DLPNO-CCSD(T)/CBS//B3LYP-D4 plus ωB97M-V/SMD solvation gives the aqueous cleavage of the Si-O bond of Si(OH)3-OCH3 (a cluster model of deposited SiO2) by HF2⁻ (3 additional explicit water molecules, 1 M etchant, associative mechanism) (remark: this method missed its lab check; the change with temperature is unreliable) a log10 of the Eyring rate per bond in s⁻¹ (80 °C, 1 mol/L of etchant) of 2.0.

ωB97M-V/C-PCM//B3LYP-D4 predicts that the aqueous cleavage of the Si-C bond of Si(OH)3-CH=CH2 (a cluster model of a low-k film, as made or after a plasma) by HF2⁻ (3 additional explicit water molecules, 1 M etchant, associative mechanism) (remark: this method missed its lab check; the change with temperature is unreliable) has a log10 of the Eyring rate per bond in s⁻¹ (80 °C, 1 mol/L of etchant) of -7.5.

LC-ωPBE-D3(BJ)/SMD//B3LYP-D4 gives the aqueous cleavage of the Si-N bond of Si(NHSiH3)3-NH2 (a cluster model of silicon nitride) by HF with H3O⁺ (3 further explicit waters, etchant at 1 mol/L, its parts already together, associative path) (remark: this method missed its lab check; the change with temperature is unreliable; ωB97M-V's Si-N barriers are far below those from measured etch rates) a log10 of the Eyring rate per bond in s⁻¹ (80 °C, 1 mol/L of preassociated etchant) of 6.2.

PBE0-D3(BJ)/SMD//B3LYP-D4 predicts that the aqueous cleavage of the Si-H bond of SiH-H on an edge of a ten-atom cage cut from silicon and capped with H, as on a (100) face (a cluster model of silicon) by F⁻ (3 further explicit waters, etchant at 1 mol/L, associative path) (remark: this method missed its lab check; the change with temperature is unreliable) has a log10 of the Eyring rate per bond in s⁻¹ (80 °C, 1 mol/L of etchant) of -5.6.